{"compound": "PbGe2S6", "space_group": "Fdd2", "method": "GGA-PBEsol", "lowest optical-branch frequency at the BZ center (negative for an imaginary mode) [cm⁻¹]": -41.14}
{"compound": "TaCr2Mn", "space_group": "F-43m", "system": "+2.4% (111) biaxial strain, out-of-plane dimension fixed", "method": "r²SCAN", "lowest optical-branch frequency at the BZ center (negative for an imaginary mode) [cm⁻¹]": 202.5}
{"compound": "SrGeF6", "space_group": "R-3", "method": "GGA-PBEsol", "remark": "doubtful", "lowest optical-branch frequency at the BZ center (negative for an imaginary mode) [cm⁻¹]": 64.65}
{"compound": "Sc3InO", "space_group": "Pmmm", "method": "MACE-MPA-0 (machine-learned potential)", "lowest optical-branch frequency at the BZ center (negative for an imaginary mode) [cm⁻¹]": 104.8}
{"compound": "TaNbPt2S6Se2", "space_group": "Cm", "system": "(001) in-plane biaxial strain of -4.5%", "method": "r2SCAN+D3(BJ)", "lowest optical-branch frequency at the BZ center (negative for an imaginary mode) [cm⁻¹]": 69.31}
{"compound": "Cd2SSe", "space_group": "I41/amd", "method": "GGA-PBEsol", "lowest optical-branch frequency at the BZ center (negative for an imaginary mode) [cm⁻¹]": 46.33}
{"compound": "AgPbP", "space_group": "R3m", "method": "PET-OMat-S+D3(BJ) (machine-learned potential)", "lowest optical-branch frequency at the BZ center (negative for an imaginary mode) [cm⁻¹]": 38.54}
{"compound": "LaScIn2O6", "space_group": "R-3", "system": "in the unit cell of LaAlIn2O6", "method": "GGA-PBEsol", "lowest optical-branch frequency at the BZ center (negative for an imaginary mode) [cm⁻¹]": 108.9, "mean clamped-ion dielectric constant": 4.235, "n∞ (orientational average)": 2.058, "signed birefringence (nε − nω)": -0.062}
{"compound": "Ti4RhCu", "space_group": "Cmmm", "method": "r²SCAN", "lowest optical-branch frequency at the BZ center (negative for an imaginary mode) [cm⁻¹]": 117.5}
{"compound": "cuprite Cu2O", "system": "uniaxially strained by +3% along [110]", "method": "r²SCAN", "lowest optical-branch frequency at the BZ center (negative for an imaginary mode) [cm⁻¹]": 70.39}
{"compound": "SnV2O6", "space_group": "C2/c", "system": "in the unit cell of SnNb2O6", "method": "r²SCAN", "lowest optical-branch frequency at the BZ center (negative for an imaginary mode) [cm⁻¹]": -117.3}
{"compound": "AgGaTe2", "space_group": "I-42d", "system": "+2.4% shear strain between [100] and [001]", "method": "PET-OMAD-S+D3(BJ) (machine-learned potential)", "lowest optical-branch frequency at the BZ center (negative for an imaginary mode) [cm⁻¹]": 26.43}
{"compound": "Re2Se3Te", "space_group": "P-6m2", "method": "rVV10", "lowest optical-branch frequency at the BZ center (negative for an imaginary mode) [cm⁻¹]": 14.39}
{"compound": "Ag3Pt", "space_group": "I4/mmm", "method": "GGA-PBEsol", "lowest optical-branch frequency at the BZ center (negative for an imaginary mode) [cm⁻¹]": 116.4, "phonon resistivity ρph perpendicular to c at room temperature [micro-ohm cm]": 2.546, "phonon-limited resistivity along the c axis at room temperature [micro-ohm cm]": 2.383, "λ": 0.098, "electron mean free path at room temperature [nm]": 46.80}
{"compound": "cubic MgO2", "system": "uniaxially strained by -1.5% along [001]", "method": "WC", "lowest optical-branch frequency at the BZ center (negative for an imaginary mode) [cm⁻¹]": 211.1}
{"compound": "LaAg2Al2", "space_group": "I4/mmm", "system": "(110) in-plane biaxial strain of +0.75%", "method": "r²SCAN", "lowest optical-branch frequency at the BZ center (negative for an imaginary mode) [cm⁻¹]": 61.50}